* interstitial N segregated to the (114)[11̄0] STGB of C11b-structured MoSi₂, A = 0.81 nm² per solute: PBEsol (remark: not checked against measurements; the fracture surfaces are metastable) Rice-Wang change in work of separation per solute atom, solute at its most stable site on either fracture surface (negative if embrittling) -1.76 eV
* p(2×2)-O/Ir(111) (0.25 ML, fcc hollow), C atom (bonded to 3 H and Si; one of 3 alike) of intact adsorbed SiMe3(OMe), adsorbed at a surface density of 0.98 × 10¹⁴ per cm²: r2SCAN+rVV10 (remark: a bond of the surface opens) bond length d(C-H) 1.09 Å, bond length d(C-Si) 1.87 Å, z coordinate relative to the highest non-hydrogen atom of the slab without adsorbate 4.0 Å
* NiCp adsorbed on Al/Ni-terminated NiAl(110) precovered with 3.7 I per nm², in-plane cell area 1.64 nm²: rev-vdW-DF2 shortest Ni_ads–Ni_surf distance 2.41 Å, minimum bond length from adsorbed-species nickel to surface aluminum 2.49 Å, length of the longest Ni-C bond within the adsorbed species 2.11 Å, intra-adsorbate C–C bond length 1.43 Å
* a-InGaZnO (In:Ga:Zn = 4:2:3), O atom (bonded to 1 In, 1 Ga and 2 Zn; to 1 Ga and 2 Zn without the defect; 2.69 Å from the defect) at interstitial H (charge -1; as a hydroxyl; nearest metals Zn at 2.3 Å, Ga at 2.3 Å, Zn at 2.6 Å, Zn at 2.7 Å and In at 2.7 Å): r²SCAN (remark: not checked against measurements; a learned potential made the glass; metals trap two of the electrons, and in HSE06 such forms are almost never as stable as charge +1; without the cell's charged background, about 0.2 eV higher per unit of positive charge; with the core hole its sign may differ) initial-state ΔBE(O 1s) vs. the O mean in the defect-free film -0.27 eV, O 1s binding energy shift in the initial-state approximation, relative to the same atom without the defect 0.14 eV
* aqueous cleavage of the Si-H bond of Si(SiH3)3-H (a cluster model of silicon) by HO2⁻ (keeping its O-O bond), associative pathway, 3 additional explicit waters, etchant concentration 1 mol/L: ωB97M-V/SMD//B3LYP-D4 (remark: this method missed its lab check) largest free energy barrier at 25 °C measured from the reactants or any preceding minimum 83.9 kJ mol⁻¹, log10(k_Eyring/s⁻¹) per bond at 25 °C with 1 mol/L etchant -1.9, log10 k_Eyring (second order, per bond, k in L mol⁻¹ s⁻¹, dilute limit, 25 °C) -1.9
* elementary step CHOH* + * → HCO* + H* on NiSi₂(111) with Si termination: rev-vdW-DF2 (remark: not checked against measurements) reaction energy with each species adsorbed separately -0.53 eV
* bixbyite indium(III) oxide in Ia3̄, Si–N complex (Si_{In}–N_{O}), charge +3, C1 symmetry, local vibrational mode: the 6th highest of 6, mostly of atoms other than the defect's N and Si, in a phonon gap: r²SCAN (remark: may lie within the host's longitudinal optical band) fraction of the mode's kinetic energy on one O atom 1.74 Å from the defect Si atom 0.16, fraction of the mode's kinetic energy on one O atom 1.73 Å from the defect Si atom 0.08, mode kinetic energy fraction on the defect Si 0.08, fractional contribution to the mode's kinetic energy from the larger contributor of 2 oxygen atoms 1.83 Å from the defect's silicon 0.07, mode kinetic energy fraction on O at 1.83 Å from the defect Si atom (lower value of 2 such neighbors) 0.04
* ZnTe in F-43m, B on Zn's site, with the pure elements as reservoirs: rev-vdW-DF2 with HSE06 band edges (remark: not checked against measurements) energy of defect formation with the Fermi level at the gap centre 2.79 eV, most stable charge state with the Fermi level at midgap 1 e
* P21/c Hf₀.₅Zr₀.₅O₂ with 3.12% of the cations replaced by Sc and 3.12% by Ta, fully relaxed Hf₁₅Zr₁₅ScTaO₆₄ supercell, one special quasi-random structure: r2SCAN+rVV10 average Bader charge per Sc atom 2.13 e, average Bader charge per Hf atom 2.72 e, average Bader charge per Zr atom 2.68 e, average Bader charge per Ta atom 3.04 e, average Bader charge per O atom -1.35 e
* interstitial O in amorphous In-Ga-Zn oxide (In:Ga:Zn = 1:3:6), at a site where it rests at charge 0 as a peroxide ion, with O bonded to Ga at 1.92 Å, Zn at 2.23 Å, and O bonded to Ga at 1.92 Å, Ga at 1.94 Å: HSE06 (relaxed in HSE06) (remark: a learned potential made the glass; not checked against measurements, and a related check on crystals missed; one site in one model; a lower form of another sort isn't counted) effective Hubbard correlation energy U of the defect -1.11 eV
* C at the asymmetric 52.2° grain boundary (3 -4 0)/(2 -11 10) (Σ75) in CsCl-type RuAl, lowest arrangement found, 3.0 solute atoms per nm²: RPBE (remark: not checked against measurements; the solute changed the boundary's structure) ⟨E_seg⟩ per solute atom (from its most stable bulk RuAl site, negative if bound) -1.26 eV
* hydroxylated wurtzite ZnO(0001) (5.6 bridging OH/nm²) following adsorption of 7.4 HCl/nm², removal of one surface atom as H2O(g), surface area of 1.08 nm² per cell: r2SCAN+rVV10 (remark: not checked against measurements; a rebuilt layer, which a real surface needn't reach; an upper bound; the polar slab has an unscreened field) lowest-energy removal cost among the sites examined, any ligands taken off the surface 1.36 eV
* gas-phase dissociative electron attachment e⁻ + TiCpH → TiCp + H⁻: PBE0-D3(BJ)//ωB97X-D3(BJ) (remark: not checked against measurements; a ground state's spin is unsure) 0 K thermochemical threshold energy 2.45 eV
* polar orthorhombic zirconium dioxide, Ca incorporated on the Zr sublattice (Ca_{Zr}), under the most favourable growth conditions for the dopant, Δμ_Ca = -5.67 eV and Δμ_Zr = -8.99 eV relative to the elemental phases: r2SCAN with HSE06 band edges + a polaron self-interaction correction (remark: not checked against measurements) ΔE_f(q = -1) with the Fermi energy at the VBM 4.36 eV
* alpha-quartz silica, vacancy–P complex (V_{O}–P_{Si}), net spin moment: 1 μB for charge +2, 0 μB for charge +1, metastable defect configuration for charge +1: r²SCAN (remark: from an extrapolated curve; such values missed their lab check) relaxation energy in charge state +2, from the equilibrium geometry of charge state +1 1.66 eV, Huang–Rhys factor S for relaxation in charge state +2 from the geometry of charge state +1 32
* diamond cubic silicon in Fd3̄m, Cr–C complex (Crᵢ–C_{Si}), charge 0, spin 2, about Cs symmetry, nucleus: Si with 4 Si at 2.31 to 2.39 Å and 1 Cr at 2.57 Å, 2.57 Å from the atom with the most spin: r2SCAN on HSE06 geometries net spin within the atom's Voronoi cell 0.035 electrons
* ZB gallium arsenide, La incorporated on the Ga sublattice (La_{Ga}), charge-neutral defect, La displaced from the lattice site after relaxation: HSE06 (partly with r2SCAN force constants) + T-matrix and Boltzmann transport (remark: the same calculation in r2SCAN missed its lab check; from a small supercell, whose images affect the defect strongly; rough, as an atom is too loosely held to be harmonic) concentration of defects at which the phonon thermal conductivity at 300 K falls by 10% 3.2e+18 per cm³, concentration of defects at which the phonon thermal conductivity at 300 K falls by 50% 5e+19 per cm³
* gaseous Sc(MeCp)3, 10 Pa in 100 Pa of N2: unimolecular rate theory on ωB97M(2)//PBE0-D3(BJ) (remark: the same calculation in ωB97M-V missed its lab check on main-group rates; faster routes may be missing) log10 of the upper-bound overall first-order rate of one-step unimolecular decomposition in s⁻¹ at 100 °C -13.5, log10 of the upper-bound overall first-order rate of one-step unimolecular decomposition in s⁻¹ at 200 °C -8.0, log10 of the upper-bound overall first-order rate of one-step unimolecular decomposition in s⁻¹ at 300 °C -4.4, log10 of the upper-bound overall first-order rate of one-step unimolecular decomposition in s⁻¹ at 400 °C -1.8, T at which k_uni,max = 0.01 s⁻¹ (upper bound, all one-step unimolecular decomposition channels) 390 °C
* Ga–In pair (neutral atoms, isolated), lowest state found, impact parameter b = 0, vs. E_cm: scalar-relativistic PBE0 (remark: not checked against measurements) distance of closest approach at 1000 eV 0.634 Å, distance of closest approach at 3000 eV 0.4569 Å
* first activated complex formed as NH₃ splits the titanium–oxygen bond of Ti(OH)₃-OTi(OH)₃ (a cluster mimicking TiO₂) in aqueous solution, 3 further explicit waters, etchant at 1 mol/L, a path on which the metal first binds the new group; at this point: Ti-N forms: B3LYP-D4/C-PCM Ti-O bond distance (bond to the leaving group) 1.797 Å, magnitude of the imaginary vibrational frequency 171 cm-1, incipient Ti–N bond length 3.009 Å, angle between the forming bond and the leaving-group bond 171 deg
* WS₂ (2H polytype, P63/mmc) containing 5.7×10²⁰ Br atoms per cm³ on 1.56% of its S lattice sites, bulk layered material, ordered neutral dopants, lattice constants fixed at pristine r2SCAN+rVV10 values, SOC neglected: r2SCAN on r2SCAN+rVV10 geometries (remark: not checked against measurements; the sampled k-points may miss some valleys) Fermi energy measured from the bottom of the conduction band in the dopant-free host with as many added electrons and a uniform neutralizing background 0.135 eV
* amorphous indium zinc oxide (1:1 In:Zn) with one O replaced by N, on a threefold-coordinated O site with Zn (1.86, 1.88 Å) and In (2.07 Å) neighbors in the pristine host: DD-PBE0 (remark: a learned potential made the glass; not checked against measurements, and a related check on crystals missed; a single hole may be bound too weakly; one site in one model) donor ionization energy (+/0) 1.12 eV, (0/-) thermodynamic transition level below the conduction band edge 0.43 eV, (+/0) thermodynamic transition level above the valence band edge 1.43 eV, acceptor ionization energy (0/-) 2.12 eV
* the gas-phase dissociation TiOF2 → TiOF + F: B2GP-PLYP-D3(BJ)//ωB97X-D3(BJ) (remark: not checked against measurements) bond dissociation energy D_0 6.44 eV
* rearranged bare (010)-oriented beta-Ga₂O₃ surface that has adsorbed 15.3 × 10¹⁴ HCl molecules/cm², surface area of 1.37 nm² per cell: r2SCAN+rVV10 (remark: a rebuilt layer, which a real surface needn't reach; from a provisional projection) mean ICOHP in the starting surface of the oxygen–gallium back bonds that remain intact, surface O subsequently bonded to 1 added H -5.60 eV, final-state average ICOHP of the unbroken back bonds to Ga of surface O atoms having 1 added H neighbours -4.98 eV
* intermediate minimum on the potential energy surface for the gas-phase ligand exchange MoOF₄ + AlI₃ → MoOF₃I + AlFI₂, singlet state, off-pathway, with both old and new bonds present: PW6B95-D3(BJ)//ωB97X-D3(BJ) (remark: not checked against measurements) enthalpy at 298 K with respect to the infinitely separated reactants -86.1 kJ mol⁻¹
* chlorinated monoclinic HfO2(-111), with 9.2 Cl per nm², reaction Hf(NMe3)* + 4 Cl* → Hf vacancy + HfCl4(NMe3)(g) at a top Hf atom (originally bonded to 4 O and 3 Cl), 1.31 nm² cell: rev-vdW-DF2//r2SCAN+rVV10 (remark: not checked against measurements; includes the strain of a crowded layer; may include a rearrangement of the surface) ΔE_des of the etch product 1.49 eV
* a-InGaZnO (In:Ga:Zn = 10:1:1), O atom (bonded to 3 In at 2.05 to 2.21 Å), sample 3, generated by quenching, no defect introduced: HSE06 on r2SCAN geometries (remark: such values missed their lab check; a learned potential made the glass) nuclear quadrupole coupling constant C_Q of ¹⁷O 6.03 MHz
* substitutional O on the S site in freestanding 1T-ZrS₂ monolayer: HSE06 (remark: the defect holds the carrier little better than the perfect sheet does; such values missed their lab check) (2+/0) thermodynamic transition level above the valence band edge -0.13 eV, (2+/0) thermodynamic transition level below the conduction band edge 2.19 eV, defect level ε(+2/0) with respect to the vacuum level -7.24 eV
* aqueous conversion of [Cu(SO3)(H2O)3] (square pyramidal, doublet, ligand bound by 2 O) to [Cu(SO3)(H2O)4] (trigonal bipyramidal, doublet, ligand bound by 1 S), balanced by liquid water; ligand, in any protonation state: sulfite: ωB97M-V/SMD//B3LYP-D4 with no outer waters (remark: not checked against measurements) standard Gibbs free energy change at 25 °C 24.8 kJ mol⁻¹
* C–Ga pair (neutral atoms, isolated), lowest state found, impact parameter b = 0, vs. E_cm: scalar-relativistic LDA (remark: not checked against measurements) distance of closest approach at 1 eV 1.376 Å, distance of closest approach at 3 eV 1.311 Å, distance of closest approach at 10 eV 1.172 Å, distance of closest approach at 30 eV 0.979 Å, distance of closest approach at 100 eV 0.734 Å, distance of closest approach at 300 eV 0.539 Å
* free-standing (001) slab of monoclinic (P21/c) HfO₂ with 6 cation layers, 2×1 cell, bare, doped with 1 Ti for Hf per 53 Å² cell, dopants in the second cation layer: one-shot HSE06 on r2SCAN+rVV10 orbitals and geometries (remark: not checked against measurements; the k-mesh can miss a band edge) ionisation energy at the face closer to the dopants 8.16 eV, ionization energy at the surface far from the dopants 8.17 eV, electron affinity of the surface near the dopants 3.21 eV, electron affinity E_ea of the film face away from the dopants 3.21 eV, computed E_g (counting any surface states) 4.96 eV
* AlCl adsorbed on Rh(111), in-plane cell area 1.01 nm²: rev-vdW-DF2 φ (coverage 1.0 nm⁻²) 5.74 eV, average Bader charge per adsorbate at a coverage of 1.0 nm⁻² 1.13 e, φ (coverage 7.9 nm⁻²) 5.20 eV, average Bader charge per adsorbate at a coverage of 7.9 nm⁻² 1.16 e, φ (coverage 8.9 nm⁻²) 5.24 eV, average Bader charge per adsorbate at a coverage of 8.9 nm⁻² 1.15 e